Computed values

With r²SCAN, we obtain for CrAlSi (Fdd2) a mean atoms-in-molecules (AIM) basin volume for Cr of 13.5 Å^3, a mean atoms-in-molecules (AIM) basin volume for Al of 6.3 Å^3 and a mean atoms-in-molecules (AIM) basin volume for Si of 18.3 Å^3.

With r²SCAN, we obtain for FeGeO (Amm2) a mean atoms-in-molecules (AIM) basin volume for Fe of 9.8 Å^3, a mean atoms-in-molecules (AIM) basin volume for Ge of 17.9 Å^3 and a mean atoms-in-molecules (AIM) basin volume for O of 11.7 Å^3.

Calculations on Sr2InBiN (P4/mmm) with r2SCAN+rVV10 yield a mean atoms-in-molecules (AIM) basin volume for Sr of 19.1 Å^3, a mean atoms-in-molecules (AIM) basin volume for In of 25.9 Å^3, a mean atoms-in-molecules (AIM) basin volume for Bi of 48.0 Å^3 and a mean atoms-in-molecules (AIM) basin volume for N of 17.0 Å^3.

With r²SCAN, we obtain for Mg2AgAu2 (P4/mbm) a mean atoms-in-molecules (AIM) basin volume for Mg of 5.9 Å^3, a mean atoms-in-molecules (AIM) basin volume for Ag of 22.6 Å^3 and a mean atoms-in-molecules (AIM) basin volume for Au of 28.8 Å^3.

With r2SCAN+U, we obtain for Ag5V12O32 (Cm) a mean atoms-in-molecules (AIM) basin volume for Ag of 18.7 Å^3, a mean atoms-in-molecules (AIM) basin volume for V of 6.7 Å^3 and a mean atoms-in-molecules (AIM) basin volume for O of 13.7 Å^3.

With r²SCAN, we obtain for Ti3Al2 (R-3m) a mean atoms-in-molecules (AIM) basin volume for Ti of 13.6 Å^3 and a mean atoms-in-molecules (AIM) basin volume for Al of 20.8 Å^3.

With r²SCAN, we obtain for Ba7Ag(BO3)6 (P-1) a mean atoms-in-molecules (AIM) basin volume for Ag of 14.2 Å^3, a mean atoms-in-molecules (AIM) basin volume for Ba of 24.1 Å^3, a mean atoms-in-molecules (AIM) basin volume for B of 1.6 Å^3 and a mean atoms-in-molecules (AIM) basin volume for O of 16.0 Å^3.

With r²SCAN, we obtain for CaLa3Ga2 (Pmc21) a mean atoms-in-molecules (AIM) basin volume for Ca of 17.0 Å^3, a mean atoms-in-molecules (AIM) basin volume for La of 27.9 Å^3 and a mean atoms-in-molecules (AIM) basin volume for Ga of 37.9 Å^3.

Calculations on Tl2PdI2Br2 (Pmm2) with r2SCAN+rVV10 yield a mean atoms-in-molecules (AIM) basin volume for Tl of 31.2 Å^3, a mean atoms-in-molecules (AIM) basin volume for Pd of 23.7 Å^3, a mean atoms-in-molecules (AIM) basin volume for I of 42.6 Å^3 and a mean atoms-in-molecules (AIM) basin volume for Br of 34.6 Å^3.

Calculations on Fr5NaBr6 (C2/m) with r2SCAN+rVV10 yield a mean atoms-in-molecules (AIM) basin volume for Fr of 45.6 Å^3, a mean atoms-in-molecules (AIM) basin volume for Na of 11.3 Å^3 and a mean atoms-in-molecules (AIM) basin volume for Br of 47.9 Å^3.

With r²SCAN, we obtain for FeNiGaAl (F-43m) a mean atoms-in-molecules (AIM) basin volume for Fe of 14.5 Å^3, a mean atoms-in-molecules (AIM) basin volume for Ni of 14.7 Å^3, a mean atoms-in-molecules (AIM) basin volume for Ga of 12.6 Å^3 and a mean atoms-in-molecules (AIM) basin volume for Al of 6.2 Å^3.

Calculations on Sc8P3Te3S (R-3m) with r²SCAN yield a mean atoms-in-molecules (AIM) basin volume for Sc of 13.3 Å^3, a mean atoms-in-molecules (AIM) basin volume for P of 30.2 Å^3, a mean atoms-in-molecules (AIM) basin volume for Te of 37.7 Å^3 and a mean atoms-in-molecules (AIM) basin volume for S of 25.9 Å^3.